First-principles data

BaPb2Ti3O9 (space group Cmmm) | PBEsol | mass per unit volume: 7.581 g cm⁻³ | mean nearest-neighbour distance: 2.127 Å | cell length a: 5.577 Å | b-axis length: 16.71 Å | cell length c: 3.944 Å | ⟨d⟩ from the Pb site to its 12 NNs: 2.782 Å
Cs1 F6 Hf1 Rb1 (space group No. 156) | PBEsol | mass per unit volume: 5.138 g cm⁻³ | mean nearest-neighbour distance: 2.219 Å | cell length a: 6.231 Å | cell length c: 4.911 Å | ⟨d⟩ from the Hf site to its 6 NNs: 2.001 Å
Ge1 O8 Ti2 Zr1 (space group No. 35) | PBEsol | mass per unit volume: 5.000 g cm⁻³ | mean nearest-neighbour distance: 1.936 Å | cell length a: 6.492 Å | b-axis length: 6.571 Å | cell length c: 6.035 Å | ⟨d⟩ from the Ge site to its 6 NNs: 1.920 Å
Ag1 As2 Sn2 (space group No. 166) | r2SCAN | mass per unit volume: 6.895 g cm⁻³ | mean nearest-neighbour distance: 2.745 Å | cell length a: 3.999 Å | cell length c: 25.83 Å | ⟨d⟩ from the Ag site to its 6 NNs: 2.850 Å
rock-salt ZrN (space group Fm-3m) | PBE | mass per unit volume: 7.211 g cm⁻³ | mean nearest-neighbour distance: 2.297 Å | cell length a: 4.594 Å | ⟨d⟩ from the Zr site to its 6 NNs: 2.297 Å; vs experiment: density 7.32 g/cm³ (fcc), a = 4.56 Å (NaCl type)
NiAs-type CuSn | PBEsol | mass per unit volume: 8.264 g cm⁻³ | mean nearest-neighbour distance: 2.590 Å | cell length a: 4.115 Å | cell length c: 4.994 Å | ⟨d⟩ from the Cu site to its 8 NNs: 2.637 Å; vs experiment: a = 4.2, c = 5.1 Å (NiAs type (B8))
Sb2 Se3 (space group No. 12) | r²SCAN+D3(BJ) | mass per unit volume: 5.676 g cm⁻³ | mean nearest-neighbour distance: 2.620 Å | cell length a: 14.69 Å | b-axis length: 3.954 Å | cell length c: 9.740 Å | interaxial angle β in the conventional cell: 96.22 degrees; vs experiment: Sb2 Se3 (orthorhombic, Pnma): density 5.81 g/cm³
Hf3 Nb1 (space group No. 25) | PBEsol | mass per unit volume: 12.74 g cm⁻³ | mean nearest-neighbour distance: 2.964 Å | cell length a: 3.505 Å | b-axis length: 4.671 Å | cell length c: 5.002 Å | ⟨d⟩ from the Nb site to its 12 NNs: 3.093 Å
Ba1 O6 Sr1 Ti1 Zr1 (space group No. 216), -2% biaxial strain parallel to (001) | r2SCAN | mass per unit volume: 5.849 g cm⁻³ | mean nearest-neighbour distance: 2.135 Å | minimum distance from O to its nearest neighbors: 1.930 Å | first-shell O bond distance (max.): 2.110 Å | lattice strain perpendicular to the (001) planes: 1.253 %
BaMgVO4 (space group I4mm) | LDA | mass per unit volume: 4.897 g cm⁻³ | mean nearest-neighbour distance: 2.010 Å | cell length a: 3.763 Å | cell length c: 13.25 Å | ⟨d⟩ from the Mg site to its 9 NNs: 2.508 Å
Ag1 Cu1 N1 (space group No. 64) | PBEsol | mass per unit volume: 7.778 g cm⁻³ | mean nearest-neighbour distance: 1.944 Å | cell length a: 8.521 Å | b-axis length: 7.197 Å | cell length c: 5.164 Å | smallest separation between any silver atom and another atom: 2.142 Å
ordered Zn3Sn0.5Ge0.5 (space group No. 25) | PBEsol | mass per unit volume: 7.169 g cm⁻³ | mean nearest-neighbour distance: 2.617 Å | cell length a: 5.057 Å | b-axis length: 6.028 Å | cell length c: 4.434 Å | ⟨d⟩ from the Zn site to its 12 NNs: 2.901 Å
double perovskite Ba2LiReO6 (space group Fm-3m) | PBE | mass per unit volume: 6.780 g cm⁻³ | mean nearest-neighbour distance: 2.131 Å | cell length a: 8.205 Å; vs experiment: a = 8.118 Å (cubic ordered perovskite)
hexagonal MnFeP (space group No. 189) | r2SCAN | mass per unit volume: 6.813 g cm⁻³ | mean nearest-neighbour distance: 2.328 Å | cell length a: 6.106 Å | cell length c: 3.210 Å | ⟨d⟩ from the P site to its 9 NNs: 2.376 Å
Co3 W1 (space group No. 221) | PBE | mass per unit volume: 12.90 g cm⁻³ | mean nearest-neighbour distance: 2.541 Å | cell length a: 3.594 Å | ⟨d⟩ from the W site to its 12 NNs: 2.541 Å
Cd1 O4 Sn3 (space group No. 12) | rev-vdW-DF2 | mass per unit volume: 6.403 g cm⁻³ | mean nearest-neighbour distance: 2.167 Å | cell length a: 23.43 Å | b-axis length: 4.437 Å | cell length c: 5.319 Å | interaxial angle β in the conventional cell: 92.40 degrees
Ba1 Hf1 O6 Sn1 Sr1 (space group No. 216) | PBE | mass per unit volume: 7.163 g cm⁻³ | mean nearest-neighbour distance: 2.247 Å | cell length a: 8.307 Å | ⟨d⟩ from the Sn site to its 6 NNs: 2.080 Å
BaLa2HfO6 (space group P4/mmm) | PBEsol | mass per unit volume: 6.830 g cm⁻³ | mean nearest-neighbour distance: 2.367 Å | cell length a: 4.022 Å | cell length c: 10.37 Å | ⟨d⟩ from the La site to its 6 NNs: 2.335 Å
Zn4S3Te (space group Cm) | PBEsol | mass per unit volume: 4.744 g cm⁻³ | mean nearest-neighbour distance: 2.361 Å | cell length a: 14.51 Å | b-axis length: 3.917 Å | cell length c: 6.754 Å | interaxial angle β in the conventional cell: 117.7 degrees
ordered Sc0.75In0.25N (space group No. 15) | PBE | mass per unit volume: 5.326 g cm⁻³ | mean nearest-neighbour distance: 2.232 Å | cell length a: 6.457 Å | b-axis length: 12.93 Å | cell length c: 5.581 Å | interaxial angle β in the conventional cell: 125.1 degrees
Al3 C6 Ti4 (space group No. 194) | PBEsol | mass per unit volume: 4.221 g cm⁻³ | mean nearest-neighbour distance: 2.055 Å | cell length a: 3.181 Å | cell length c: 30.93 Å | ⟨d⟩ from the Ti site to its 6 NNs: 2.217 Å
Zn3 Zr1 (space group No. 139) | PBEsol | mass per unit volume: 7.486 g cm⁻³ | mean nearest-neighbour distance: 2.738 Å | cell length a: 4.139 Å | cell length c: 14.89 Å | ⟨d⟩ from the Zn site to its 12 NNs: 2.832 Å
Cu1 Mn1 O1 S1 (space group No. 6) | PBEsol | mass per unit volume: 5.376 g cm⁻³ | mean nearest-neighbour distance: 2.030 Å | cell length a: 5.476 Å | b-axis length: 3.291 Å | cell length c: 5.709 Å | interaxial angle β in the conventional cell: 90.19 degrees
Bi2 Ga1 In1 O6 (space group No. 187) | PBEsol | mass per unit volume: 8.082 g cm⁻³ | mean nearest-neighbour distance: 2.092 Å | cell length a: 3.675 Å | cell length c: 12.27 Å | ⟨d⟩ from the Bi site to its 6 NNs: 2.381 Å
Ca2 Sb1 Sn1 (space group No. 38) | PBEsol | mass per unit volume: 4.604 g cm⁻³ | mean nearest-neighbour distance: 3.098 Å | cell length a: 4.222 Å | b-axis length: 4.703 Å | cell length c: 11.65 Å | ⟨d⟩ from the Sn site to its 9 NNs: 3.229 Å
Ag1 Hf2 La1 O6 (space group No. 123) | PBE | mass per unit volume: 8.433 g cm⁻³ | mean nearest-neighbour distance: 2.209 Å | cell length a: 4.068 Å | cell length c: 8.327 Å | ⟨d⟩ from the Hf site to its 6 NNs: 2.066 Å
Bi1 O3 Sc1 (space group No. 160) | PBE | mass per unit volume: 6.644 g cm⁻³ | mean nearest-neighbour distance: 2.063 Å | cell length a: 5.884 Å | cell length c: 7.549 Å | ⟨d⟩ from the Sc site to its 6 NNs: 2.140 Å
H2 In1 O2 Rb1 (space group No. 38) | rev-vdW-DF2 | mass per unit volume: 3.941 g cm⁻³ | mean nearest-neighbour distance: 1.457 Å | cell length a: 4.101 Å | b-axis length: 4.104 Å | cell length c: 11.73 Å | mean first-shell distance at the Rb site: 2.590 Å
Sc7AlN8 (space group C2/m) | PBE | mass per unit volume: 4.229 g cm⁻³ | mean nearest-neighbour distance: 2.205 Å | cell length a: 10.46 Å | b-axis length: 3.158 Å | cell length c: 10.95 Å | interaxial angle β in the conventional cell: 99.87 degrees
ordered Zr0.5Ti0.5C (space group No. 123) | PBEsol | mass per unit volume: 5.922 g cm⁻³ | mean nearest-neighbour distance: 2.246 Å | cell length a: 3.191 Å | cell length c: 4.492 Å | ⟨d⟩ from the Ti site to its 6 NNs: 2.253 Å
Mg2 Se1 Te3 Zn2 (space group No. 42) | r2SCAN | mass per unit volume: 4.541 g cm⁻³ | mean nearest-neighbour distance: 2.583 Å | cell length a: 8.664 Å | b-axis length: 8.724 Å | cell length c: 12.41 Å | ⟨d⟩ from the Zn site to its 4 NNs: 2.623 Å
L10 FeNi (space group No. 123) | PBEsol | mass per unit volume: 8.850 g cm⁻³ | mean nearest-neighbour distance: 2.467 Å | cell length a: 2.467 Å | cell length c: 3.531 Å | ⟨d⟩ from the Ni site to its 12 NNs: 2.477 Å; vs experiment: a = 2.533, c = 3.582 Å (tetrataenite, X-ray diffraction); FeNi (tetrataenite, P4/mmm): density 8.28 g/cm³